Formula & Case & Method & Remark & Result \\
\hline
perovskite phase of SrTiO$_{3}$ & (111) film at +0.5% biaxial strain, space group Cc & PBEsol & not checked against measurements; its symmetry isn't settled & minimum Γ-point optical phonon wavenumber (20-atom cell, without LO/TO splitting) 25 1/cm; max. optical phonon freq. at Γ (20-atom cell, no NAC) 816 1/cm \\
anatase TiO$_{2}$:Sr,F (1 Sr replacing Ti, 2 F replacing O, 16-formula-unit cell) & lowest arrangement found, stress-free, space group P-4m2 & PBEsol & not checked against measurements & minimum Γ-point optical phonon wavenumber (48-atom cell, without LO/TO splitting) 62 1/cm; max. optical phonon freq. at Γ (48-atom cell, no NAC) 832 1/cm \\
rutile-phase TiO$_{2}$ containing 1 Ba and 2 Ta in place of Ti atoms per 8 formula units & lowest arrangement found, stress-free, space group Cm & PBEsol & not checked against measurements; the rutile cell is probably only metastable; the rutile cell is partly reconstructed & minimum Γ-point optical phonon wavenumber (24-atom cell, without LO/TO splitting) 40 1/cm; max. optical phonon freq. at Γ (24-atom cell, no NAC) 888 1/cm \\
perovskite SrTiO$_{3}$ with 2 Y substituting for Sr and 1 Sr vacancy per 4 formula units & lowest arrangement found, stress-free, space group Pm & PBEsol & not checked against measurements & minimum Γ-point optical phonon wavenumber (19-atom cell, without LO/TO splitting) 102 1/cm; max. optical phonon freq. at Γ (19-atom cell, no NAC) 810 1/cm \\
scandium- and molybdenum-doped TiO$_{2}$ anatase (2 Sc and 1 Mo in place of titanium in 8 formula units) & lowest arrangement found, stress-free, space group Cm & PBEsol & not checked against measurements & minimum Γ-point optical phonon wavenumber (24-atom cell, without LO/TO splitting) 33 1/cm; max. optical phonon freq. at Γ (24-atom cell, no NAC) 859 1/cm \\
Si-substituted anatase TiO$_{2}$ (1 Si on Ti sites per 8 formula units) & (101) film at +2% biaxial strain, space group Cm & PBEsol & not checked against measurements & minimum Γ-point optical phonon wavenumber (24-atom cell, without LO/TO splitting) 56 1/cm; max. optical phonon freq. at Γ (24-atom cell, no NAC) 811 1/cm \\
anatase TiO2 with 2 La for Ti and 1 O vacancy in 8 formula units & lowest arrangement found, stress-free, space group P1 & PBEsol & not checked against measurements; the anatase cell is probably only metastable; the anatase cell is partly reconstructed & minimum Γ-point optical phonon wavenumber (23-atom cell, without LO/TO splitting) 49 1/cm; max. optical phonon freq. at Γ (23-atom cell, no NAC) 865 1/cm \\
perovskite phase of LaAlO$_{3}$ & (001) film at +1% biaxial strain, space group Imma & PBEsol & not checked against measurements & minimum Γ-point optical phonon wavenumber (20-atom cell, without LO/TO splitting) 41 1/cm; max. optical phonon freq. at Γ (20-atom cell, no NAC) 741 1/cm \\
anatase TiO2 with 2 Y for Ti and 2 interstitial Li in 8 formula units & lowest arrangement found, stress-free, space group P-1 & PBEsol & not checked against measurements; the anatase cell is partly reconstructed & minimum Γ-point optical phonon wavenumber (26-atom cell, without LO/TO splitting) 62 1/cm; max. optical phonon freq. at Γ (26-atom cell, no NAC) 846 1/cm \\
oxygen-deficient Mg-doped rutile TiO$_{2}$ (1 Ti-site Mg and 1 O vacancy in 8 f.u.) & lowest arrangement found, (001) film at 0% biaxial strain, space group Cm & PBEsol & not checked against measurements & minimum Γ-point optical phonon wavenumber (23-atom cell, without LO/TO splitting) 33 1/cm; max. optical phonon freq. at Γ (23-atom cell, no NAC) 846 1/cm \\
anatase TiO$_{2}$ with 2 O replaced by N and 1 O vacancy per 16 f.u. & lowest arrangement found, stress-free, space group Pm & PBEsol & not checked against measurements & minimum Γ-point optical phonon wavenumber (47-atom cell, without LO/TO splitting) 58 1/cm; max. optical phonon freq. at Γ (47-atom cell, no NAC) 994 1/cm \\
anatase TiO$_{2}$ supercell of 16 formula units with 2 Ti replaced by B and 1 O vacancy & lowest arrangement found, stress-free, space group P-1 & PBEsol & not checked against measurements & minimum Γ-point optical phonon wavenumber (47-atom cell, without LO/TO splitting) 62 1/cm; max. optical phonon freq. at Γ (47-atom cell, no NAC) 1321 1/cm \\
rutile TiO$_{2}$/ZrO$_{2}$ (110) superlattice & 2 and 1 cation planes in turn, stress-free, space group P-1 & PBEsol & not checked against measurements; the rutile cell can't hold a distortion that may lower it & minimum Γ-point optical phonon wavenumber (36-atom cell, without LO/TO splitting) 50 1/cm; max. optical phonon freq. at Γ (36-atom cell, no NAC) 826 1/cm \\
rutile phase of TiO$_{2}$ & (111) film clamped to the lattice of MoO2, space group C2/c & PBEsol & not checked against measurements & minimum Γ-point optical phonon wavenumber (24-atom cell, without LO/TO splitting) 65 1/cm; max. optical phonon freq. at Γ (24-atom cell, no NAC) 781 1/cm \\
rutile TiO2 with 4 Ge for Ti in 8 formula units & one quasi-random cell, stress-free, space group Cm & PBEsol & not checked against measurements & minimum Γ-point optical phonon wavenumber (24-atom cell, without LO/TO splitting) 91 1/cm; max. optical phonon freq. at Γ (24-atom cell, no NAC) 808 1/cm \\
perovskite SrTiO3 with 7 Sn for Ti in 8 formula units & one quasi-random cell, stress-free, space group P-1 & PBEsol & not checked against measurements & minimum Γ-point optical phonon wavenumber (40-atom cell, without LO/TO splitting) 74 1/cm; max. optical phonon freq. at Γ (40-atom cell, no NAC) 730 1/cm \\
perovskite SrTiO3 with 1 Zr for Ti in 4 formula units & (001) film at -1% biaxial strain, space group P1 & PBEsol & not checked against measurements; for one orientation of the dopants; its symmetry isn't settled & minimum Γ-point optical phonon wavenumber (20-atom cell, without LO/TO splitting) 28 1/cm; max. optical phonon freq. at Γ (20-atom cell, no NAC) 819 1/cm \\
anatase TiO$_{2}$ co-doped with 1 Y substituting for Ti and 1 interstitial Li per 8 formula units & lowest arrangement found, stress-free, space group P1 & PBEsol & not checked against measurements; functionals give different space groups & minimum Γ-point optical phonon wavenumber (25-atom cell, without LO/TO splitting) 59 1/cm; max. optical phonon freq. at Γ (25-atom cell, no NAC) 834 1/cm \\
La/Al co-doped SrTiO$_{3}$ perovskite (3 La replacing Sr and 3 Al replacing Ti per 8 f.u.) & one quasi-random cell, stress-free, space group P1 & PBEsol & not checked against measurements & minimum Γ-point optical phonon wavenumber (40-atom cell, without LO/TO splitting) 38 1/cm; max. optical phonon freq. at Γ (40-atom cell, no NAC) 808 1/cm \\
anatase TiO$_{2}$:Sr,F (1 Sr replacing Ti, 2 F replacing O, 8-formula-unit cell) & lowest arrangement found, stress-free, space group P-42m & PBEsol & not checked against measurements & minimum Γ-point optical phonon wavenumber (24-atom cell, without LO/TO splitting) 60 1/cm; max. optical phonon freq. at Γ (24-atom cell, no NAC) 824 1/cm \\
perovskite phase of CaZrO$_{3}$ & stress-free, space group Pnma & PBEsol & not checked against measurements & minimum Γ-point optical phonon wavenumber (20-atom cell, without LO/TO splitting) 87 1/cm; max. optical phonon freq. at Γ (20-atom cell, no NAC) 759 1/cm \\
oxygen-deficient In-doped rutile TiO$_{2}$ (2 Ti-site In and 1 O vacancy in 8 f.u.) & lowest arrangement found, stress-free, space group Imm2 & PBEsol & not checked against measurements & minimum Γ-point optical phonon wavenumber (23-atom cell, without LO/TO splitting) 87 1/cm; max. optical phonon freq. at Γ (23-atom cell, no NAC) 808 1/cm \\
rutile TiO2 with 1 Sn for Ti in 8 formula units & (110) film clamped to the lattice of SnO2, space group Cm & PBEsol & not checked against measurements & minimum Γ-point optical phonon wavenumber (24-atom cell, without LO/TO splitting) 24 1/cm; max. optical phonon freq. at Γ (24-atom cell, no NAC) 799 1/cm \\
perovskite phase of KNbO$_{3}$ & (001) film at -3% biaxial strain, space group P4mm & PBEsol & not checked against measurements & minimum Γ-point optical phonon wavenumber (20-atom cell, without LO/TO splitting) 85 1/cm; max. optical phonon freq. at Γ (20-atom cell, no NAC) 926 1/cm \\
RP Ca$_{3}$Hf$_{2}$O$_{7}$ & (001) film at -2% biaxial strain, space group Cmc21 & PBEsol & not checked against measurements & minimum Γ-point optical phonon wavenumber (24-atom cell, without LO/TO splitting) 76 1/cm; max. optical phonon freq. at Γ (24-atom cell, no NAC) 811 1/cm \\
rutile-type TiO$_{2}$ with 1 substitutional Al on the Ti sublattice and 1 interstitial H per 8-formula-unit cell & lowest arrangement found, stress-free, space group P1 & PBEsol & not checked against measurements & minimum Γ-point optical phonon wavenumber (25-atom cell, without LO/TO splitting) 68 1/cm; max. optical phonon freq. at Γ (25-atom cell, no NAC) 3246 1/cm \\
Sr-site-substituted SrHfO$_{3}$ in the perovskite structure (4 Ba per 8 f.u.) & one quasi-random cell, stress-free, space group Pmm2 & PBEsol & not checked against measurements & minimum Γ-point optical phonon wavenumber (40-atom cell, without LO/TO splitting) 37 1/cm; max. optical phonon freq. at Γ (40-atom cell, no NAC) 816 1/cm \\
rutile TiO2 with 2 Al for Ti and 1 O vacancy in 16 formula units & lowest arrangement found, (101) film strained 50% of the way to the lattice of SnO2, space group P1 & PBEsol & not checked against measurements; the rutile cell can't hold a distortion that may lower it; for one orientation of the dopants & minimum Γ-point optical phonon wavenumber (47-atom cell, without LO/TO splitting) 77 1/cm; max. optical phonon freq. at Γ (47-atom cell, no NAC) 862 1/cm \\
perovskite phase of SrSnO$_{3}$ & (110) film at 0% biaxial strain, space group P-1 & PBEsol & not checked against measurements; functionals give different space groups & minimum Γ-point optical phonon wavenumber (20-atom cell, without LO/TO splitting) 94 1/cm; max. optical phonon freq. at Γ (20-atom cell, no NAC) 712 1/cm \\
zinc- and antimony-doped TiO$_{2}$ anatase (1 Zn and 2 Sb in place of titanium in 8 formula units) & lowest arrangement found, stress-free, space group P2 & PBEsol & not checked against measurements & minimum Γ-point optical phonon wavenumber (24-atom cell, without LO/TO splitting) 62 1/cm; max. optical phonon freq. at Γ (24-atom cell, no NAC) 824 1/cm \\
rutile TiO2 with 4 interstitial H and 1 Ti vacancy in 16 formula units & lowest arrangement found, stress-free, space group Cm & PBEsol & not checked against measurements & minimum Γ-point optical phonon wavenumber (51-atom cell, without LO/TO splitting) 34 1/cm; max. optical phonon freq. at Γ (51-atom cell, no NAC) 3111 1/cm \\
oxygen-deficient Sc-doped rutile TiO$_{2}$ (2 Ti-site Sc and 1 O vacancy in 8 f.u.) & lowest arrangement found, (110) film clamped to the lattice of RuO2, space group Imm2 & PBEsol & not checked against measurements; for one orientation of the dopants & minimum Γ-point optical phonon wavenumber (23-atom cell, without LO/TO splitting) 56 1/cm; max. optical phonon freq. at Γ (23-atom cell, no NAC) 858 1/cm \\